Calculated properties

When a (100) slab of monoclinic RbAgO$_{2}$ (space group C2/c, No. 15) (6.5 Å film) is calculated with HSE06 hybrid DFT, the electron affinity (EA) is 1.18 eV.
When the (100) surface of La2Mn2O3Se2 (space group I4/mmm) (4.0 Å film) is calculated with HSE06 hybrid DFT (remark: not the ground state), the electron affinity (EA) is 2.81 eV.
We ran r2SCAN meta-GGA on a (010) slab of orthorhombic BiGaO$_{3}$ (space group Pmc2$_{1}$, No. 26) (5.9 Å film) and found that its electron affinity (EA) is 3.41 eV.
We ran LAK on a two-dimensional (2D) nanosheet of monoclinic SiSSe (space group P2$_{1}$/c, No. 14) (3 layers) (remark: doubtful: the cell may not be fully relaxed) and found that its electron affinity (EA) is 3.02 eV.
When a (100) slab of orthorhombic La$_{2}$SnO$_{5}$ (space group Pbam, No. 55) (9.8 Å film) is calculated with optB86b-vdW, the electron affinity (EA) is 3.73 eV.
When a two-dimensional (2D) nanosheet of rhombohedral SiSbSe$_{3}$ (space group R$\bar{3}$, No. 148) (2 layers) is calculated with MVS, the electron affinity (EA) is 3.92 eV.
We ran r2SCAN meta-GGA on the (010) surface of RbHgF2Br (space group P21/m) (4.8 Å film) and found that its electron affinity (EA) is 3.16 eV.
When the (001) surface of TlO4Br (space group Pnma) (3.8 Å film) is calculated with MS0, the electron affinity (EA) is 3.61 eV.
When a (010) slab of monoclinic CdZn$_{3}$Se$_{2}$Te$_{2}$ (space group Cm, No. 8) (4.2 Å film) is calculated with r2SCAN+D3(BJ), the electron affinity (EA) is 3.04 eV.
When a (10$\bar{1}$0) slab of trigonal Ga$_{2}$AlAs$_{3}$ (space group P31m, No. 157) (18.0 Å film) is calculated with r2SCAN+rVV10, the electron affinity (EA) is 3.85 eV.
When a (0001)-oriented slab of Mg$_{3}$Bi$_{2}$ (about 14 Å thick, with Sb for the outermost Bi) is calculated with DFT (PBEsol), the electron affinity (EA) is 4.91 eV.
We ran HSE06 hybrid DFT on a (10$\bar{1}$0) slab of trigonal Cs$_{2}$SrMnBr$_{6}$ (space group P$\bar{3}$m1, No. 164) (6.7 Å film) and found that its electron affinity (EA) is 1.45 eV.
When a (110) slab of monoclinic SrZrO$_{3}$ (space group C2/c, No. 15) (11.1 Å film) is calculated with HSE06 hybrid DFT, the electron affinity (EA) is 2.07 eV.
When a sheet of Hf3ZrS2Se6 (space group Pm) (2 layers) is calculated with DFT-LDA, the electron affinity (EA) is 5.41 eV.
When a (110) slab of orthorhombic YTaIr$_{2}$Sb$_{2}$ (space group Pmn2$_{1}$, No. 31) (12.0 Å film) is calculated with r2SCAN meta-GGA, the electron affinity (EA) is 3.68 eV.
We ran r2SCAN+D3(BJ)+SOC on a (010) slab of monoclinic MgY$_{2}$F$_{8}$ (space group C2/m, No. 12) (10.5 Å film) and found that its electron affinity (EA) is 1.67 eV.
We ran HSE06 hybrid DFT on a (11$\bar{2}$0) slab of rhombohedral InGa$_{3}$PAs$_{3}$ (space group R3m, No. 160) (4.0 Å film) and found that its electron affinity (EA) is 3.40 eV.
We ran DFT-LDA on a (11$\bar{2}$0) slab of trigonal Tl$_{2}$GeF$_{6}$ (space group P$\bar{3}$m1, No. 164) (8.7 Å film) and found that its electron affinity (EA) is 3.27 eV.
We ran DFT (PBEsol) on a (100) slab of orthorhombic Ba$_{2}$MgAsSb (space group Cmc2$_{1}$, No. 36) (7.1 Å film) and found that its electron affinity (EA) is 3.29 eV.
We ran r2SCAN+D3(BJ) on a (100) slab of monoclinic B$_{5}$As$_{3}$Sb$_{2}$ (space group C2, No. 5) (15.7 Å film) and found that its electron affinity (EA) is 4.98 eV.
When a sheet of TiSnS3Se (space group Pm) (1 layer) is calculated with DFT-LDA (remark: doubtful), the electron affinity (EA) is 5.76 eV.
We ran HSE12 on a (010) slab of monoclinic Na$_{2}$ZnPH (space group P2$_{1}$/m, No. 11) (9.9 Å film) and found that its electron affinity (EA) is 1.90 eV.
When a two-dimensional (2D) nanosheet of monoclinic SnInS$_{2}$Br (space group P2$_{1}$/m, No. 11) (2 layers) is calculated with HSE06 hybrid DFT, the electron affinity (EA) is 4.40 eV.
When a (100) slab of tetragonal Li$_{2}$MgTiO$_{4}$ (space group I$\bar{4}$m2, No. 119) (6.0 Å film) is calculated with HSE06 hybrid DFT, the electron affinity (EA) is 2.91 eV.
We ran SCAN on a (001) slab of beta-PbO$_{2}$ (space group P4$_{2}$/mnm, No. 136) (6.8 Å film) and found that its electron affinity (EA) is 6.84 eV.
We ran MS2 on a (100) slab of tetragonal AgSbS$_{2}$ (space group P4mm, No. 99) (11.0 Å film) and found that its electron affinity (EA) is 4.02 eV.
We ran r2SCAN+D3(BJ) on the (100) surface of In3Al2N2P3 (space group Imm2) (5.6 Å film) and found that its electron affinity (EA) is 4.44 eV.
We ran DFT (PBEsol) on a (11$\bar{2}$0)-oriented slab of Sr$_{2}$BiI (about 10 Å thick (on the ordered crystal's own axes), with Sb for the outermost Bi) and found that its electron affinity (EA) is 2.73 eV.
When the (10-11) surface of MgZn2N2 (space group P-3m1) (12.8 Å film) is calculated with optPBE-vdW, the electron affinity (EA) is 3.72 eV.
We ran r2SCAN meta-GGA on a (10$\bar{1}$0) slab of trigonal Cs$_{3}$F$_{2}$Cl (space group P$\bar{3}$m1, No. 164) (15.2 Å film) and found that its electron affinity (EA) is 0.82 eV.
We ran r2SCAN meta-GGA on a two-dimensional (2D) nanosheet of WReS$_{4}$ and found that its electron affinity (EA) is 5.77 eV.
When the (110) surface of Ga2SnTe (space group I-42d) (6.5 Å film) is calculated with r2SCAN meta-GGA, the electron affinity (EA) is 4.55 eV.